tetragonal ordered Ba$_{0.25}$Sr$_{0.75}$S [P4/mmm]; HSE06; theoretical smallest direct gap: 3.289 eV; harmonic mean of the directional hole effective masses: 0.543 m₀
monoclinic Sn$_5$PbTe$_6$ [C2/m]; HSEsol; theoretical smallest direct gap: 0.372 eV
orthorhombic Cu$_2$O (100) [Cmcm], 11.0 Å thick film; HSE12s; theoretical smallest direct gap: 2.483 eV; vs measured: bulk Cu2O (Pn-3m): band gap = 2.0 eV (0 K)
Hf2PtNiSi2 [R3m], (11-20) surface, 4.2 Å film; LDA; theoretical smallest direct gap: 0.190 eV